{"compound": "HfNbCu2Si4 (hafnium niobium copper silicide)", "space_group": "P4mm", "method": "r²SCAN", "⟨ε2^inter⟩ (800–2500 nm)": 28}
{"compound": "Pd8InSn2", "space_group": "C2/m", "method": "r²SCAN", "⟨ε2^inter⟩ (800–2500 nm)": 27}